Computed values

Fe₂KRbI₈ (space group C2/m) by HSE06 → theoretical Eg 2.23 eV
FeSrF₅ (space group Immm) by HSE06 → theoretical Eg 5.00 eV
Au₄AgY (space group P6/mmm) by HSE06 → theoretical Eg 0.00 eV
CrAgRbTe₃ (space group P2₁/m) by HSE06 → theoretical Eg 0.00 eV
NiB₄ (space group R-3m) by r²SCAN → theoretical Eg 0.00 eV
GaInO₃ (space group R-3) by GW (G0W0@r2SCAN) → theoretical Eg 3.79 eV [experiment: GaInO3 (β-Ga2O3 type, C2/m): band gap = 3.3 eV (approximate)]
SrGeAs₂ (space group C2/c) by HSE06 → theoretical Eg 1.10 eV
C₉H₆BrClO (space group P2₁/c) by r2SCAN+rVV10 → theoretical Eg 2.93 eV
Na3Li3CrBr8 (space group C2/m) by HSE06 → theoretical Eg 2.66 eV
Mg2MnBr6 (space group P-31m) by HSE06 → theoretical Eg 5.01 eV
CeAg₃Cs₂F₁₂ (space group C2) by HSE06 → theoretical Eg 2.57 eV
ZrGaS (space group P4/nmm) by r²SCAN → theoretical Eg 0.00 eV
UGaSrO₅ (space group C2/c) by r2SCAN+U → theoretical Eg 2.60 eV
half-Heusler SnPtHf by HSE06 → theoretical Eg 1.22 eV
LiPbSbS3 (space group P21/m) by HSE06 → theoretical Eg 1.37 eV
UZnSbO₆ (space group P-31c) by HSE06 → theoretical Eg 3.58 eV
ZrKRbO₃ (space group C2/c) by HSE06 → theoretical Eg 4.96 eV
C₁₈H₁₈N₂ (space group P-1) by HSE06 → theoretical Eg 3.44 eV
ULi₅O₅ (space group C2/m) by HSE06 → theoretical Eg 3.89 eV
Bi₂CdSrK₂ (space group Pmc2₁) by r2SCAN+rVV10 → theoretical Eg 0.14 eV
PuLa₃K₃O₈ (space group R-3m) by HSE06 → theoretical Eg 3.15 eV
Ca2AgAu2Zn (space group Ibam) by r²SCAN → theoretical Eg 0.00 eV
CuCeTlSe₃ (space group Cmcm) by r2SCAN+rVV10 → theoretical Eg 0.64 eV
InSr₂S₄ (space group P-1) by HSE06 → theoretical Eg 2.76 eV